First-principles data

Task: estimate the r²SCAN+U result for NiO6Sr2Zr (space group Fm-3m).
Answer: energy above hull 53 meV/atom and density 5.80 g/cm³

Task: estimate the r2SCAN result for NaAlSiO4 (space group Pca21).
Answer: bulk modulus 60 GPa
As measured, NaAlSiO4 (calcium ferrite type, Pnma) has a bulk modulus of 220 GPa.

Q: What does r²SCAN + SOC give for C14H15NOS (space group Pc)?
A: The valence spin splitting is 0.00 meV and the conduction spin splitting is 0.00 meV.

Task: estimate the r²SCAN+rVV10 result for Al2S2Se2Sr (space group Cccm).
Answer: electron density of states mass 0.99 m_e, effective density of conduction states at 300 K 2.5e+19 per cm³, distance to the next conduction band 0.09 eV, hole mass 0.87 m_e, hole density of states mass 1.9 m_e and effective density of valence states at 300 K 6.5e+19 per cm³